[LAK on r2SCAN geometries] amorphous In-Zn-O with In:Zn = 1:1, nearest metal to an H on metal at an O vacancy holding one H (charge -1; with two electrons trapped on metals) (remark: such values missed their lab check, which had only other elements; a learned potential made the glass; most sites may ionize in a larger cell; some sites aren't minima in HSE06; most sites are probably less stable than at charge +1): mean absolute ¹¹⁵In NQCC (C_Q) for 5 sites occupied by In = 251 MHz, smallest ¹¹⁵In NMR quadrupolar coupling magnitude C_Q among 5 sites where the atom in question is indium = 132 MHz, upper end of the range of ¹¹⁵In C_Q magnitudes at 5 indium sites = 490 MHz, 1σ width of the distribution of indium-115 quadrupolar coupling (C_Q) magnitudes over 5 In sites = 141 MHz